Calculated properties

Task: estimate the rev-vdW-DF2 result for TMCS on bare Mo(110) (intact molecule, surface coverage 0.89 nm^-2) (remark: at best metastable, as a reacted form is lower in r2SCAN+rVV10).
Answer: shortest bond from adsorbate Cl to surface Mo 2.65 Å